low-density a-InGaZnO4 (ρ = 5.53 g/cm³), O atom (bonded to 1 In and 3 Zn; 3.86 Å from the defect) at an O vacancy holding two H (charge 0; as two H on metals; the missing O was bonded to 2 In, 1 Ga and 1 Zn; nearest metals Ga at 1.7 Å, Zn at 2.1 Å, In at 2.5 Å, In at 2.8 Å and Ga at 2.9 Å)
functional: r²SCAN
remark: not checked against measurements; a learned potential made the glass; with the core hole its sign may differ
initial-state contribution to the O 1s binding energy shift from the average over O atoms in the defect-free film: 0.50 eV
initial-state contribution to the O 1s binding energy shift, referenced to the same atom with no defect present: -0.05 eV

amorphous In-Ga-Zn oxide (In:Ga:Zn = 3:2:1), O atom (bonded to 3 In; 3.89 Å from the defect) at interstitial H (charge +1; as a hydroxyl; nearest metals In at 2.4 Å, In at 2.6 Å, Ga at 2.6 Å, Ga at 2.6 Å and Zn at 2.7 Å)
functional: r²SCAN
remark: not checked against measurements; a learned potential made the glass; without the cell's charged background, about 0.2 eV higher per unit of positive charge; with the core hole its sign may differ
initial-state contribution to the O 1s binding energy shift from the average over O atoms in the defect-free film: -0.52 eV
initial-state contribution to the O 1s binding energy shift, referenced to the same atom with no defect present: 0.14 eV

amorphous InGaZnO_x (In/Ga/Zn molar ratio 2/1/1), O atom (bonded to 1 In, 1 Ga and 1 Zn; 3.75 Å from the defect) at an O vacancy (charge +2; the missing O was bonded to 2 In, 1 Ga and 1 Zn; nearest metals In at 2.1 Å, Zn at 2.4 Å, Ga at 2.4 Å, In at 2.7 Å and In at 3.5 Å)
functional: r²SCAN
remark: not checked against measurements; a learned potential made the glass; the structure isn't a minimum in HSE06; without the cell's charged background, about 0.2 eV higher per unit of positive charge; with the core hole its sign may differ
initial-state contribution to the O 1s binding energy shift from the average over O atoms in the defect-free film: 0.01 eV
initial-state contribution to the O 1s binding energy shift, referenced to the same atom with no defect present: -0.05 eV

amorphous InGaZnO_x (In/Ga/Zn molar ratio 4/1/1), O atom (bonded to 4 In; 3.74 Å from the defect) at interstitial H (charge -1; as H on metal; nearest metals In at 1.9 Å, In at 2.0 Å, Ga at 2.8 Å, In at 3.0 Å and In at 3.1 Å)
functional: r²SCAN
remark: not checked against measurements; a learned potential made the glass; usually not the lowest form at this charge; without the cell's charged background, about 0.2 eV higher per unit of positive charge; with the core hole its sign may differ
initial-state contribution to the O 1s binding energy shift from the average over O atoms in the defect-free film: -0.17 eV
initial-state contribution to the O 1s binding energy shift, referenced to the same atom with no defect present: -0.08 eV